Formula	Space group	System	Functional	Computed lowest direct bandgap [eV]
trigonal HgGeS	P3m1	(11-20) surface, 5.3 Å thick film	HSE06	1.806
BiF3	Cmcm	(001) surface, 10.9 Å film	HSE06	6.444